Crystal; Symmetry; Case; Method; Remark; Total magnetic moment per atom [Bohr magnetons per atom]
Zn8Pt2Mn (010) surface; Immm; 10.5 Å film; HSE; not the ground state; 0.39
RuCs4O4 (100) surface; I4/m; 8.5 Å film; r²SCAN; not the ground state; 0.22
Hf4VS8Se2; Cm; sheet, 2 layers; rVV10; -; 0.07
scheelite-type MoEuO4; -; -; r2SCAN+SOC; -; 1.16
MnFe3Co; Cm; (010) surface, 7.9 Å film; HSE; -; 2.83
IrScBaO6; P312; -; GGA-PBEsol; -; 0.22
VSe5; Cmcm; sheet, 1 layer; r2SCAN+rVV10; -; 0.17
MnCa5P4 (010) surface; Cm; 6.1 Å film; HSE12s; not the ground state; 0.40
Mn3N2; -; (101) surface slab, about 11 Å thick, with Fe for the outermost Mn; GGA-PBEsol; doubtful; 0.71
TiFe2Rh; -; (110) film, about 8 Å thick, with Os for the outermost Fe; DFT-LDA; -; 0.65
AlCr; Pnma; -; PBEsol+SOC; -; 0.00
CoBa2N2 (010) surface; C2/m; 8.4 Å film; r²SCAN; doubtful: the cell isn't fully relaxed; 0.35
CoAuF6; P-1; -; rMS-RPBEl; -; 0.50
Co3U2Si (10-10) surface; P63/mmc; 8.7 Å film; DFT-LDA; -; 0.20
Heusler NbCo2Al; Fm-3m; (110) surface, 6.3 Å film; SOGGA; -; 0.04
CrPt5; P4/mmm; -; MS1; doubtful: the cells may differ in a second way, such as a distortion that only some of them made, so their differences needn't come from the stated change; 0.20
AgNi2Co3 (11-20) surface; P-6m2; 6.4 Å film; GGA-PBEsol; -; 1.10
GaCu4Gd; F-43m; -; r²SCAN; -; 1.17
GdPt2Ge2; P4/nmm; (100) surface, 8.5 Å film; HSE; -; 1.41
NpLi2Na2O5 (010) surface; Cm; 4.5 Å film; PBEsol+U; -; 0.10
InFe2Nb (110) surface; Fm-3m; 6.4 Å film; GGA-PBEsol; -; 0.57
Ni2PdZr2; -; (100) surface slab, about 10 Å thick (on the ordered crystal's own axes), with Fe for the outermost Ni; GGA-PBEsol; -; 0.22
Ni5Fe2 (100) surface; C2/c; 10.9 Å film; DFT-LDA; -; 1.25
CrRbCl3 (110) surface; C2/c; 12.0 Å film; GGA-PBEsol; not the ground state; 0.80
VHfS2Se2; C2/m; -; r2SCAN+SOC; -; 0.18
VPt3S2Se6; Pm; sheet, 2 layers; HSE12s; -; 0.08
AlCoRh2; -; (11-20) surface slab, about 8 Å thick, with Ga for the outermost Al; GGA-PBEsol; -; 0.38
TaCrGaC; P-3m1; (11-20) surface, 6.0 Å film; HSE; -; 0.68
Pt3MnO8; R-3m; two-dimensional crystal, 2 layers; HSE; not the ground state; 0.25
AlFe3Y2 (10-10) surface; P63/mmc; 13.4 Å film; DFT-LDA; -; 0.87
VHfS2Te2; P2/m; two-dimensional crystal, 1 layer; rev-vdW-DF2; -; 0.20
Pt3Mn (0001) surface; P63/mmc; 4.5 Å film; r²SCAN; -; 1.30